Calculated properties

With HSE06, we obtain for a defect pair of Zr substituting for Al and a native N interstitial in wurtzite aluminum nitride (P6_3mc) (charge -1, spin 1/2, about C1 symmetry, nucleus: Al with 4 N at 1.78 to 1.92 Å, 1.78 Å from the atom with the most spin) (remark: this charge is never the stable one; the isotropic part lacks core polarization) a smallest-magnitude principal value of the ²⁷Al hyperfine tensor of -8.72 MHz, a ²⁷Al principal hyperfine constant Aii (middle in magnitude) of -11.5 MHz and a largest-magnitude principal value of the ²⁷Al hyperfine tensor of -13.1 MHz.